Calculations on monoclinic In1 S3 Sb1 [C2/m, #12] (biaxial ε_∥ = -0.5%, (100) plane) with r2SCAN+D3(BJ) yield a distance from In to its farthest first-shell neighbor of 2.639 Å and a (100) out-of-plane strain of 0.366 %.

With DFT (PBEsol), we obtain for tetragonal Al1 In5 P6 [P-4m2, #115] an electron band mass of 0.08 m_e.